DFT results

ordered Cu2ZnSn0.5Ge0.5Se4 (Amm2) by DFT (PBEsol) → energy of mixing from Cu2ZnSnSe4 and Cu2ZnGeSe4 in the I-42m structure 3.139 meV/atom